Calculated properties

When the 17 O atoms (those within 4 Å of the defect) at an O vacancy with one H 2.8 Å away (charge -1; as H on metal; the missing O was bonded to 3 Ga; the metals nearest to the vacant site are Ga at 1.5 Å, Ga at 1.7 Å, Ga at 2.2 Å, Ga at 3.2 Å and Ga at 3.3 Å) in amorphous In-Ga oxide (In:Ga = 1:5) is calculated with DFT-r2SCAN (remark: not checked against measurements; a learned potential made the glass; metals trap two of the electrons, and in HSE06 such forms are almost never as stable as charge +1; without the cell's charged background, about 0.2 eV higher per unit of positive charge), the mean O 1s ΔBE (initial state, same atoms, defective minus defect-free) is 0.03 eV.
We ran binary-encounter-Bethe (BEB) theory on G0W0 levels//ωB97X-D3(BJ) on gaseous CHF2Br (name: bromodifluoromethane) (remark: not checked against measurements) and found that its peak position of the electron-impact ionization cross section is 86 eV.